DFT results

formula & symmetry & case & method & remark & result \\
\hline
V4AuGa & Cmmm & - & r2SCAN meta-GGA & - & V_zz(Au) -16.0 ×10²¹ V/m²; Au-site field-gradient asymmetry parameter 0.02; magnitude of the Au quadrupole coupling constant 212 MHz; highest nuclear quadrupole resonance frequency of gold 106 MHz \\
Zr6PtSn2 & P-62m & - & r2SCAN meta-GGA & - & V_zz(Pt) 43.5 ×10²¹ V/m²; Pt-site field-gradient asymmetry parameter 0.00 \\
LaIrCN & P4/nmm & - & r2SCAN meta-GGA & - & magnitude of the Ir quadrupole coupling constant 255 MHz; highest nuclear quadrupole resonance frequency of iridium 128 MHz; V_zz(C) -1.76 ×10²¹ V/m² \\
Mg3WO6 & R-3 & Cl on O's site, site 18f at 0.02 0.2 0.4, in the growth that favours it most & r2SCAN with HSE06 band edges & further charges may be stable & E_form (E_F at midgap) 0.53 eV \\